{"compound": "InGaZnO4 in a low-density amorphous state at 5.53 g/cm³", "system": "Zn atom (bonded to 4 O at 1.89 to 2.06 Å), pristine, quenched model 4", "method": "DFT (r2SCAN)", "remark": "such values missed their lab check; a learned potential made the glass", "⁶⁷Zn quadrupolar coupling constant C_Q [MHz]": -21.3, "quadrupole asymmetry parameter η": 0.81}
{"compound": "O vacancy near the interface of monoclinic HfO2(001) on amorphous SiO2", "system": "0.8 Å into the monoclinic HfO2 from interface 2, at a site bonded to 2 Hf, Fermi level at the VBM of monoclinic HfO2, against O2 molecules", "method": "hybrid DFT (HSE06)", "remark": "one site in one model; a lower electronic state wasn't relaxed; not checked against measurements", "E_form(q = -2) [eV]": 17.73}
{"compound": "strontium–mercury neutral-atom pair in isolation", "system": "lowest electronic state found, classical scattering, repulsive part of the potential, vs. center-of-mass energy", "method": "scalar-relativistic ωB97M-V", "remark": "not checked against measurements", "cross section for momentum transfer at an energy of 100 eV [Å²]": 5.44, "cross section for momentum transfer at an energy of 300 eV [Å²]": 3.46, "cross section for momentum transfer at an energy of 1000 eV [Å²]": 1.99, "cross section for momentum transfer at an energy of 3000 eV [Å²]": 1.09}
{"compound": "monoclinic ZrO2", "system": "(V(O)–C(O)) defect complex, charge -1, spin 1/2, on the O site with 4 Zr at a mean 2.21 Å and the O site with 3 Zr at a mean 2.09 Å, about C1 symmetry, nucleus: Zr with 5 O at 2.07 to 2.32 Å and 1 C at 2.10 Å, 3.47 Å from the atom with the most spin", "method": "DD-PBE0 on HSE06 geometries", "Voronoi atomic spin population ρ [electrons]": 0.165}
{"compound": "manganese-doped tetragonal Hf0.5Zr0.5O2 (space group P42/nmc) with Mn on 9.38% of its cation sites and compensating vacancies on 4.69% of its O sites", "system": "zero stress, one Zr15Hf14Mn3O61 special quasirandom structure (SQS)", "method": "r²SCAN+rVV10", "remark": "not checked against measurements; the tetragonal cell is distorted, and is tetragonal only on average; an electronic state is unsure", "pseudocubic short-axis length [angstrom]": 5.096, "length of the middle pseudocubic axis [angstrom]": 5.096, "longest cell edge in the pseudocubic setting [angstrom]": 5.104}
{"compound": "amorphous indium-zinc oxide (1:3 In:Zn)", "system": "In atom (with a share of the trapped electrons; neighbours O at 2.10, 2.10, 2.11 and 2.11 Å; nearest metal Zn at 2.95 Å; 2.48 Å from the defect) at an O vacancy (charge 0; the missing O was bonded to 2 In and 2 Zn; nearest metals In at 1.7 Å, Zn at 2.3 Å, In at 2.5 Å, Zn at 2.6 Å and Zn at 3.1 Å)", "method": "HSE06 on r²SCAN geometries", "remark": "such values missed their lab check, which had only other elements; a learned potential made the glass; it may ionize in a larger cell; includes a lasting rearrangement of the glass", "¹¹⁵In C_Q [MHz]": 161, "quadrupole asymmetry parameter η": 0.85}
{"compound": "molybdenum phosphide (MoP)", "space_group": "P-6m2, hexagonal", "system": "Al diffusing by the vacancy mechanism, substitutional on the Mo site, paired with V_Mo", "method": "PBEsol on r²SCAN geometries", "remark": "not checked against measurements; a structure wasn't relaxed in its final electronic state", "solute–vacancy binding energy (positive = attractive) [eV]": 0.22}
{"compound": "amorphous In-Zn oxide (In:Zn = 2:1)", "system": "O atom (neighbours Zn at 2.09 Å (which has 4 O), In at 2.14 Å (3 O), In at 2.18 Å (6 O), In at 2.26 Å (6 O); 3.02 Å from the defect) at an O vacancy (charge +1; the missing O was bonded to 3 In; nearest metals In at 2.0 Å, In at 2.1 Å, In at 2.9 Å, In at 3.2 Å and In at 3.7 Å)", "method": "DFT (r2SCAN)", "remark": "not checked against measurements; a learned potential made the glass; it may ionize in a larger cell; this form is never the stable one in HSE06", "¹⁷O a_iso [MHz]": -49.8, "¹⁷O hyperfine tensor eigenvalue closest to zero [MHz]": -43.1, "intermediate-magnitude ¹⁷O A-tensor principal component [MHz]": -43.4, "¹⁷O hyperfine tensor eigenvalue of greatest magnitude [MHz]": -63.0}